First-principles data

SrFeP₂O₇(011) surface [P2₁/c], outermost layer Sr, subsurface a half layer of O, Fe and O, from the bulk band edges by HSE06 hybrid DFT → electron affinity 0.41 eV
open-framework Si (Si24) [Cmcm], (010) surface, ending in half a plane of Si over Si, from the bulk band edges by HSE06 hybrid DFT → electron affinity 3.73 eV; vs measured: Si (Fd-3m): electron affinity 4.05 eV (bulk)
kononovite (NaMg(SO₄)F), (130) surface, outermost layer 2 O, subsurface OF, from the bulk band edges by HSE06 hybrid DFT → electron affinity 0.80 eV
YSc₃(BO₃)₄(11-2) surface [P-1], outermost layer 4 O, subsurface YSc₃B₄O₄, from the bulk band edges by HSE06 hybrid DFT → electron affinity 1.91 eV